First-principles data

We ran DFT (PBEsol) on Hf6NO [R-3] and found that its electronic density of states near the Fermi level (within about 0.4 eV) is 0.552 states/eV per atom.

When Al at the Ga position (AlGa) in GaRh2Mn [#123] (1 of 8 replaced) is calculated with DFT (PBEsol), the electronic density of states near the Fermi level (within about 0.4 eV) is 0.481 states/eV per atom, the spin polarization ratio near the Fermi energy is 57.48 %, the total spin moment m_s of the cell is 32.57 Bohr magnetons and the largest on-site spin moment is 3.474 Bohr magnetons.

We ran DFT-LDA on Ta at the Ti position (TaTi) (3-fold site) in Ti8SiC3 [#166] (1 of 16 replaced) and found that its electronic density of states near the Fermi level (within about 0.4 eV) is 0.746 states/eV per atom.

We ran PBEsol+SOC on IrNaRb2Cl6 [#87] and found that its theoretical largest eigenvalue gap in the neighborhood of the Fermi level is 1.405 eV and its theoretical highest occupied to lowest unoccupied eigenvalue gap is 1.405 eV.

When the (100) surface of AlCd2AgSe4 [#121] (d_slab = 6.0 Å) is calculated with DFT-LDA, the IP is 5.75 eV.

When the (10-10) surface of Al3TiHf2 [#194] (d_slab = 9.2 Å) is calculated with HLE17, the electron work function is 4.47 eV.

We ran DFT (PBEsol) on TaAgS3 [#63] and found that its theoretical VBM–CBM gap is 0.00 eV.

When PdPtNi2Si4 [Pm] is calculated with WC, the electronic density of states near the Fermi level (within about 0.4 eV) is 0.315 states/eV per atom.